Calculated properties

- L12 YPt₃, neutral Pt-on-Y antisite (PtY), Pt-rich environment, 32 atoms per supercell: DFT (PBE) (remark: doubtful: it includes the strain energy of another functional's geometry) defect formation energy 0.50 eV
- ordered Mg₀.₇₅Zn₀.₂₅F₂ [Pmmm, No. 47], neutral Mg vacancy (VMg) (site 3 of 3), 36-atom host supercell: r2SCAN0 computed widest gap near the Fermi level 6.705 eV, computed gap between filled and empty levels 0.000 eV, largest spin moment on one atom 0.476 μB